According to RPBE//rev-vdW-DF2, the reaction Ru(CH2CHCHCH2)(PhEt)* → Ru(CH2CHCHCH2)* + PhEt* on Ru(0001) precovered with 3.8 NH per nm² (1.59 nm² cell, PhEt: ethylbenzene) (remark: the clean surface was searched harder than the layer; the top lies below the separated reactants or products) has a change in apparent activation energy relative to the clean surface, both measured from the gas phase of 1.31 eV.
At the RPBE//rev-vdW-DF2 level, the elementary step MoCl5* → MoCl4* + Cl* on CH3-covered Mo(110) with 3.6 preadsorbed CH3 per nm² (in-plane cell area 1.12 nm²) (remark: the saddle has no imaginary mode on a rigid slab; the layer rearranges into a higher form than its reference, and a lower one may exist; the clean surface's value is doubtful) shows a change in apparent activation energy relative to the clean surface, both measured from the gas phase of 0.53 eV.